Task: estimate the mTASK result for Pd substituting for Ni in Ni3C (R-3c) (1 in 24).
Answer: DOS near E$_F$ (about ±0.4 eV) 0.528 states/eV per atom

Q: What does r2SCAN meta-GGA give for the (110) surface plane of Ti$_5$Ru$_4$Rh (P4/mmm, no. 123) (8.6 Å thick film)?
A: The surface energy γ is 2.55 J/m².

Task: estimate the rVV10 result for CoS$_2$O$_6$F$_2$ (P$\bar{3}$, no. 147).
Answer: calculated highest occupied to lowest unoccupied eigenvalue gap 0.784 eV

Task: estimate the GGA-PBEsol result for the (311) surface plane of RhSn$_2$ (Fm$\bar{3}$m, no. 225) (11.4 Å thick film).
Answer: E$_{vac}$ − E$_F$ 4.59 eV

Q: What does r2SCAN+rVV10 give for Fe$_3$CoPd$_2$Ni$_6$ (Pm, no. 6)?
A: The DOS near E$_F$ (about ±0.4 eV) is 0.562 states/eV per atom, the degree of spin polarisation around E$_F$ is -49.96 % and the largest local spin magnetic moment μ$_{spin}$ is 3.287 μB.

Q: What does HLE17 give for the (001) surface plane of CaSnF$_6$ (Fm$\bar{3}$m, no. 225) (12.7 Å thick film)?
A: The calculated energy gap is 5.83 eV.

Task: estimate the r2SCAN+D3(BJ)-ATM+SOC result for Ta4TiWMo10 (Cmmm).
Answer: DOS near E$_F$ (about ±0.4 eV) 0.575 states/eV per atom

Task: estimate the r2SCAN meta-GGA result for Rh$_4$Bi$_3$PS$_4$ (R3, no. 146).
Answer: m$_h$* (harmonic average over directions) 0.422 m_e, median ħω of optical transitions 2.288 eV and mixing enthalpy with respect to P213 RhBiS and P213 RhPS 69.97 meV atom⁻¹

Q: What does GGA-PBEsol give for W$_2$Ru$_2$CuNi$_3$ (Fmmm, no. 69)?
A: The DOS near E$_F$ (about ±0.4 eV) is 0.750 states/eV per atom, the VRH shear modulus G is 117.5 GPa, the VRH Young's modulus is 309.3 GPa, the largest normal-mode wavenumber at the simulation cell's Brillouin-zone center is 259.0 cm-1, the mixing enthalpy with respect to P4/mmm WRuNi$_2$ and P4/mmm WRuCu$_2$ is 10.33 meV atom⁻¹ and the isotropic Poisson ratio (VRH) is 0.317.

Task: estimate the GGA-PBEsol result for SrPb4SeS4 (Imm2).
Answer: mixing enthalpy with respect to Immm SrPb$_4$Se$_5$ and Immm SrPb$_4$S$_5$ -0.870 meV atom⁻¹

Q: What does GGA-PBEsol give for a neutral N-site vacancy (VN) (site 2 of 6) in In$_2$GaAl$_3$N$_6$ (Pm, no. 6) (24-atom supercell)?
A: The calculated widest DOS gap near the Fermi level E$_F$ is 1.570 eV and the calculated highest occupied to lowest unoccupied eigenvalue gap is 0.000 eV.

Task: estimate the r2SCAN meta-GGA result for a Ta dopant on a Mo site (TaMo) (15-fold site) in Mo$_3$NiB$_3$ (Cmcm, no. 63) (sublattice concentration 1/18).
Answer: ΔE$_{sub}$ -0.76 eV